Computed values

crystal; space group; case; functional; electronic density of states near the Fermi level (within about 0.2 eV) [states/eV per atom]
CuSn3O4; Amm2, No. 38; 2D slab, 1-layer-thick film; r2SCAN+rVV10; 0.091